Calculated properties

Task: estimate the r2SCAN meta-GGA result for the point defect Zn_Ga (14-fold site) in Ga3RuSc [No. 221] (substituted fraction x = 1/18).
Answer: mean density of states in a window of roughly ±0.4 eV centred on E_F 0.346 states/eV per atom

Task: estimate the r2SCAN meta-GGA result for the neutral point defect Ni_i in H6Cu3NiO6Cl2 [No. 166] (36 atoms/cell).
Answer: mean density of states in a window of roughly ±0.4 eV centred on E_F 0.116 states/eV per atom, spin polarisation near the Fermi level -99.78 %, total spin magnetic moment of the cell 10 μB and largest on-site spin moment 1.695 μB

Q: What does HSE06 hybrid DFT give for W substituting for Sc (12-fold site) in Sc4PdIn3 [P4/mmm] (6.25% W)?
A: The mean density of states in a window of roughly ±0.4 eV centred on E_F is 0.539 states/eV per atom.

Task: estimate the BEEF-vdW result for W substituting for Ta in Ta3Mn [Pm-3n] (1 in 24).
Answer: mean density of states in a window of roughly ±0.4 eV centred on E_F 1.042 states/eV per atom

Task: estimate the r2SCAN meta-GGA result for the neutral point defect Va_Si (site 4 of 6) in Si11C [No. 115] (48 atoms/cell).
Answer: mean density of states in a window of roughly ±0.4 eV centred on E_F 0.115 states/eV per atom

Q: What does MS-B86bl give for the point defect Tl_In in Ga2InY5 [No. 69] (substituted fraction x = 1/4)?
A: The mean density of states in a window of roughly ±0.4 eV centred on E_F is 0.932 states/eV per atom.

Q: What does r2SCAN meta-GGA give for the neutral point defect Sc_Sb in Sc4SbS3 [No. 194] (48 atoms/cell)?
A: The mean density of states in a window of roughly ±0.4 eV centred on E_F is 0.513 states/eV per atom.

Task: estimate the HSE06 hybrid DFT result for ordered MnGa0.25Al0.75 [No. 47].
Answer: mean density of states in a window of roughly ±0.4 eV centred on E_F 0.381 states/eV per atom, spin polarisation near the Fermi level -43.91 % and largest on-site spin moment 3.760 μB

Q: What does BEEF-vdW give for RuV11 [No. 12]?
A: The mean density of states in a window of roughly ±0.4 eV centred on E_F is 1.343 states/eV per atom.

Task: estimate the HSE06 hybrid DFT result for MoTa6C7 [No. 12].
Answer: mean density of states in a window of roughly ±0.4 eV centred on E_F 0.271 states/eV per atom

Q: What does r2SCAN+rVV10 give for the point defect Fe_Mo in Ni2MoSi3 [No. 26] (substituted fraction x = 1/4)?
A: The mean density of states in a window of roughly ±0.4 eV centred on E_F is 0.269 states/eV per atom, the spin polarisation near the Fermi level is 9.54 %, the total spin magnetic moment of the cell is 1.944 μB and the largest on-site spin moment is 1.907 μB.

Task: estimate the AM05 result for Ta8Pb [I4/mmm].
Answer: mean density of states in a window of roughly ±0.4 eV centred on E_F 0.968 states/eV per atom